DFT results

## RhCo3 (R-3m)
vdW-DF-cx results
net moment: 1.33 μB per atom

## YMoSe3 (P3m1)
HSE06 results
largest spin moment on one atom: 1.827 μB

## calcium titanium oxide (CaTiO3) (Pnma)
LDA results
mean electron mass: 0.70 electron masses

## Zr2CN (P4/mmm), P4/mmm ordering, 22% unlike pairs
PBE results
energy of formation: -1.37 eV per atom